crystal  system  method  remark  unit-cell edge length a [Å]  c lattice parameter [Å]
h-BN-like Al0.75Sc0.25N with 2.08% B substitution on the cation sublattice, layers constrained to be planar  zero pressure, one Al35Sc12BN48 SQS  r2SCAN+rVV10  not checked against measurements  3.371  4.282